Crystal, Case, Theory, Result
gaseous GeMeF⁺, "doublet, cation of: fluoro(methyl)germanium", ωB97X-D3(BJ), Ge-C distance 2.013 Å; Ge-F distance 1.693 Å; C-Ge-F angle 109 degrees
gaseous GeEt3⁻, "singlet, anion of: triethylgermanium", ωB97X-D3(BJ), Ge-C distance (center to ligand) 2.043 Å; C-Ge-C angle 96 degrees
gaseous GeMe3(O2CH), name: (formato)trimethylgermane, ωB97X-D3(BJ), Ge-C distance (center to ligand) 1.936 Å; shortest Ge-O distance (center to ligand) 1.857 Å; longest Ge-O distance (center to ligand) 2.946 Å; smallest C-Ge-C angle 113 degrees; largest C-Ge-C angle 115 degrees; smallest C-Ge-O angle 82 degrees
gaseous GeMe2(OMe)2⁺, "doublet, cation of: dimethoxydimethylgermane", ωB97X-D3(BJ), Ge-C distance (center to ligand) 1.915 Å; shortest Ge-O distance (center to ligand) 1.739 Å; longest Ge-O distance (center to ligand) 2.016 Å; C-Ge-C angle 125 degrees; smallest C-Ge-O angle 98 degrees; largest C-Ge-O angle 117 degrees